First-principles data

formula  space group  theory  effective mass of electrons [m0]
CaMg5P4  P-3m1  DFT (PBEsol)  0.41